Lu3C [Immm, #71] by DFT-PBEsol → near-Fermi-level density of states (DOS, window half-width ≈ 0.2 eV) 1.093 states/eV per atom, average band velocity magnitude at EF 2.310 10⁵ m/s, G_Hill 46.46 GPa, Hill-averaged Young's modulus 113.5 GPa, Poisson's ratio νH in the Hill approximation 0.222, vL (polycrystal) 3.573 km s⁻¹
NiIr [Pm-3m, #221] by DFT-HSE06 (remark: doubtful: a missing or small moment may come from starting with too little spin, or none) → near-Fermi-level density of states (DOS, window half-width ≈ 0.2 eV) 0.749 states/eV per atom, average band velocity magnitude at EF 5.797 10⁵ m/s, G_Hill 90.44 GPa, Hill-averaged Young's modulus 247.5 GPa, C11 330.8 GPa, C12 305.1 GPa
NiAlF6 [R-3, #148], on the lattice of CrNiF6 by rMS-RPBEl → near-Fermi-level density of states (DOS, window half-width ≈ 0.2 eV) 0.636 states/eV per atom, spin polarization near the Fermi level 100 %, largest on-site spin moment 0.971 μB
ZrHfCN [R3m, #160] by DFT-r2SCAN → near-Fermi-level density of states (DOS, window half-width ≈ 0.2 eV) 0.233 states/eV per atom, average band velocity magnitude at EF 8.809 10⁵ m/s, Drude ħω_p (rms average over x, y and z) 6.663 eV, in-plane Drude plasma frequency 6.791 eV, c-axis Drude plasma frequency 6.399 eV, bulk resistivity × MFP, directional mean 10.67 10⁻¹⁶ Ω m²
Si3CGe2 [I-4m2] by DFT-r2SCAN → near-Fermi-level density of states (DOS, window half-width ≈ 0.2 eV) 0.040 states/eV per atom
Ca2CuNiGe2 [P-4m2] by DFT-HSE06 → near-Fermi-level density of states (DOS, window half-width ≈ 0.2 eV) 0.394 states/eV per atom, G_Hill 38.26 GPa, Hill-averaged Young's modulus 95.00 GPa, C11 135.8 GPa, C12 20.18 GPa, C13 37.35 GPa
AlNi4As3 [P-6m2, #187] by DFT-r2SCAN → near-Fermi-level density of states (DOS, window half-width ≈ 0.2 eV) 0.538 states/eV per atom
CuTiZr2 [P4/mmm, #123], +2% biaxial strain in the (100) plane by TASK → near-Fermi-level density of states (DOS, window half-width ≈ 0.2 eV) 0.679 states/eV per atom, average band velocity magnitude at EF 2.983 10⁵ m/s
infinite-layer CuCaO2, +1.5% uniaxial strain along [110] by DFT (LDA) → near-Fermi-level density of states (DOS, window half-width ≈ 0.2 eV) 0.175 states/eV per atom, average band velocity magnitude at EF 6.687 10⁵ m/s, strain energy per atom 2.445 meV/atom, uniaxial stress (+ tensile, − compressive) 4.975 GPa
Cu4PdSr [P-6m2, #187] by DFT-HSE06 → near-Fermi-level density of states (DOS, window half-width ≈ 0.2 eV) 0.270 states/eV per atom
MoPt2-type Ni2Cr by DFT-PBEsol → near-Fermi-level density of states (DOS, window half-width ≈ 0.2 eV) 0.930 states/eV per atom, average band velocity magnitude at EF 2.846 10⁵ m/s
Ir2VNb [P4/mmm, #123] by DFT-PBEsol → near-Fermi-level density of states (DOS, window half-width ≈ 0.2 eV) 0.848 states/eV per atom, average band velocity magnitude at EF 4.311 10⁵ m/s, G_Hill 129.0 GPa, Hill-averaged Young's modulus 337.4 GPa, C11 494.1 GPa, C12 151.3 GPa
HfYGe [P4/nmm, #129] by vdW-DF3-opt2 → near-Fermi-level density of states (DOS, window half-width ≈ 0.2 eV) 0.803 states/eV per atom
Zr2ScMgC [P4/mmm, #123] by DFT-PBEsol → near-Fermi-level density of states (DOS, window half-width ≈ 0.2 eV) 0.638 states/eV per atom, G_Hill 81.66 GPa, Hill-averaged Young's modulus 197.4 GPa, C11 261.8 GPa, C12 50.65 GPa, C13 47.19 GPa
GaRh2Ta [P4/mmm, #123], on the lattice of VRh2Ga by HISS → near-Fermi-level density of states (DOS, window half-width ≈ 0.2 eV) 0.317 states/eV per atom, average band velocity magnitude at EF 8.636 10⁵ m/s
Heusler SnPd2Sc, +3% uniaxial strain along [001], other dimensions held by SCAN+rVV10 → near-Fermi-level density of states (DOS, window half-width ≈ 0.2 eV) 0.445 states/eV per atom, average band velocity magnitude at EF 5.368 10⁵ m/s, strain energy per atom 7.037 meV/atom, uniaxial stress (+ tensile, − compressive) 4.250 GPa
MoW4Nb [C2/m, #12], +3% uniaxial strain along [010] by TPSS → near-Fermi-level density of states (DOS, window half-width ≈ 0.2 eV) 0.396 states/eV per atom
CuV [Pmma, #51], on the lattice of VPt by WC → near-Fermi-level density of states (DOS, window half-width ≈ 0.2 eV) 1.079 states/eV per atom, average band velocity magnitude at EF 2.676 10⁵ m/s
In3MgBa [I4mm, #107] by WC → near-Fermi-level density of states (DOS, window half-width ≈ 0.2 eV) 0.373 states/eV per atom
Zn2Pt2LaBa [P-3m1, #164] by DFT-r2SCAN (remark: doubtful) → near-Fermi-level density of states (DOS, window half-width ≈ 0.2 eV) 0.591 states/eV per atom
RuS2 [P4_2/mnm, #136] by GAM → near-Fermi-level density of states (DOS, window half-width ≈ 0.2 eV) 0.449 states/eV per atom
L12 Ir3V, +3% uniaxial strain along [001], other dimensions held by DFT-r2SCAN → near-Fermi-level density of states (DOS, window half-width ≈ 0.2 eV) 0.513 states/eV per atom, average band velocity magnitude at EF 4.996 10⁵ m/s, strain energy per atom 20.62 meV/atom, uniaxial stress (+ tensile, − compressive) 15.58 GPa
InCuPtHf [F-43m, #216] by MS1 → near-Fermi-level density of states (DOS, window half-width ≈ 0.2 eV) 0.350 states/eV per atom, average band velocity magnitude at EF 4.766 10⁵ m/s
Sn3Co2Mn [Cmmm, #65], +2% biaxial strain in the (100) plane, other dimensions held by OFR2 → near-Fermi-level density of states (DOS, window half-width ≈ 0.2 eV) 0.577 states/eV per atom, spin polarization near the Fermi level 20.74 %, largest on-site spin moment 3.101 μB
GaZnLa2 [P4/mmm, #123] by DFT-PBEsol → near-Fermi-level density of states (DOS, window half-width ≈ 0.2 eV) 1.021 states/eV per atom, average band velocity magnitude at EF 3.113 10⁵ m/s, G_Hill 24.67 GPa, Hill-averaged Young's modulus 64.24 GPa, C11 73.39 GPa, C12 41.53 GPa
ordered WSi0.5Ge0.5 [P2/m, #10], on the lattice of Ti2SiGe by LDA (VWN) (remark: doubtful: a control may not isolate what it is meant to, or may not be quite as described) → near-Fermi-level density of states (DOS, window half-width ≈ 0.2 eV) 0.855 states/eV per atom, average band velocity magnitude at EF 4.314 10⁵ m/s
AlGa2Ni2 [P-3m1, #164] by DFT-HSE06 → near-Fermi-level density of states (DOS, window half-width ≈ 0.2 eV) 0.218 states/eV per atom
Ga2Ru2YB [P4/mmm, #123] by MS2 → near-Fermi-level density of states (DOS, window half-width ≈ 0.2 eV) 0.312 states/eV per atom
BiEr2Te [R-3m, #166] by DFT-r2SCAN → near-Fermi-level density of states (DOS, window half-width ≈ 0.2 eV) 1.656 states/eV per atom, average band velocity magnitude at EF 1.038 10⁵ m/s, spin polarization near the Fermi level -88.88 %, largest on-site spin moment 2.617 μB
Si4GeC3 [P-43m, #215] by r²SCAN+D3(BJ) → near-Fermi-level density of states (DOS, window half-width ≈ 0.2 eV) 0.123 states/eV per atom
RhAl3 [Cmcm] by DFT (LDA) → near-Fermi-level density of states (DOS, window half-width ≈ 0.2 eV) 0.262 states/eV per atom
WVGe2Si2 [C2/m, #12] by DFT-r2SCAN → near-Fermi-level density of states (DOS, window half-width ≈ 0.2 eV) 0.333 states/eV per atom, Drude ħω_p (rms average over x, y and z) 3.789 eV, bulk resistivity × MFP, directional mean 16.96 10⁻¹⁶ Ω m²